First-principles data

| crystal | symmetry | system | method | result | expt. |
|---|---|---|---|---|---|
| monoclinic ZnInSiAs$_3$ | Cm | - | r2SCAN+rVV10 | theoretical electronic band gap 0.37 eV | - |
| cubic Gd$_3$InO$_6$ (gadolinium indium oxide) | Ia$\bar{3}$ | - | r2SCAN | average surface energy γ$_{avg}$ of the Wulff particle 0.921 J/m2; ECS flatness 1; elongation of the Wulff shape 1; ΔE$_f$ (5 nm particle) -3.090 eV/atom | - |
| orthorhombic cobalt ditelluride | - | - | r2SCAN+rVV10 | crystallographic density D$_x$ 7.90 g/cm3; energy of cohesion 3.53 eV/atom; density of states at the Fermi level 0.256 per eV per atom | density = 8 g/cm³ (marcasite, from X-ray cell), cohesive energy = 3.1 eV per atom (marcasite, atomization enthalpy at 298 K, emf cell) |
| tetragonal Sr$_5$Si$_2$P | I4/mcm | - | r2SCAN+rVV10 | formation enthalpy -0.71 eV/atom | - |
| orthorhombic BaLu$_2$Te$_4$ (barium lutetium telluride) | Pnma | - | r2SCAN+rVV10 | formation enthalpy -1.75 eV/atom | - |
| Ba2HfO4 | I4/mmm | (001) surface | r2SCAN | electron affinity at the semilocal level 0.01 eV; ionization potential (semilocal DFT) 3.85 eV | - |
| rhombohedral PbBi$_2$Se$_4$ (lead bismuth selenide) | R$\bar{3}$m | - | r2SCAN+rVV10 | magnetic moment 0.00 μ_B/atom | - |
| Y2Ge5 | Pmmn | dilute Al solute | r2SCAN | Al solution energy E$_{sol}$ 0.16 eV; solution enthalpy ΔH$_{sol}$ of Al at the solid solubility limit 0.35 eV; misfit volume of Al 1.9 Å³ | - |